NbCo2Ni (P4/mmm) by MACE-MPA-0 (machine-learned potential) => volume per atom 12.3 A^3/atom
tetragonal Ta2Ru (P4/mmm, #123) by r2SCAN => volume per atom 16.5 A^3/atom
monoclinic Mg4HgZnO6 (C2/m, #12) by PBEsol => volume per atom 10.3 A^3/atom
Cu2GeS2Te (Imm2), +2% uniaxial strain along [010] by SevenNet-l3i5 (machine-learned potential) => volume per atom 21.6 A^3/atom
rhombohedral Mg2Ni3Si (R-3m, #166) by PBEsol => volume per atom 12.9 A^3/atom
orthorhombic MoTi3N4 (Pmmm, #47) by r2SCAN => volume per atom 9.6 A^3/atom
monoclinic Y4HfZrZn6 (C2/m, #12) by HSE06 => volume per atom 21.3 A^3/atom
orthorhombic Sc2AgGa3 (Pmm2, #25), P = 16 GPa by BLYP => volume per atom 16.5 A^3/atom
monoclinic Hg4SeS2Te (Pm, #6) by SevenNet-l3i5+D3(BJ) (machine-learned potential) => volume per atom 28.4 A^3/atom
rhombohedral Li2YO6I (R-3, #148), P = 8 GPa by mBEEF => volume per atom 10.8 A^3/atom
monoclinic SiGe5Sb8 (Cc, #9) by HSE12 => volume per atom 30.7 A^3/atom
trigonal Sn5Si2C (P3m1, #156), P = 2 GPa by HSE06 => volume per atom 25.2 A^3/atom
HfTi3C2N2 (Pmmm) by PET-MAD-S 1.6 (machine-learned potential) => volume per atom 10.5 A^3/atom
tetragonal PtNi4 (I4/m, #87), under uniaxial strain of -3% in the [110] direction by SevenNet-0 (machine-learned potential) => volume per atom 11.8 A^3/atom
Ta2Sn (I4/mmm) by PET-MAD-S 1.6 (machine-learned potential) => volume per atom 19.1 A^3/atom
monoclinic CaLaPdZn2 (C2, #5) by PET-OMAD-S (machine-learned potential) => volume per atom 21.8 A^3/atom